Calculated properties

## the reaction NH2* → NH* + H* on Mo(110) precovered with 12.5 NH per nm², 1.12 nm² cell
RPBE//rev-vdW-DF2 results
remark: the layer rearranges into a higher form than its reference, and a lower one may exist; the barrier may be too high, as the path starts above the reactants' lowest state
reverse activation barrier from the separately adsorbed products: 1.36 eV

## the reaction HCOOH* → CHOH* + O* on Ru(0001) precovered with 1.3 (EtCp) per nm², 1.59 nm² cell
r2SCAN+rVV10//rev-vdW-DF2 results
remark: the same calculation in rev-vdW-DF2 missed its lab check on clean surfaces' barriers; an adsorbed state may be short-lived
reverse activation barrier from the separately adsorbed products: 1.31 eV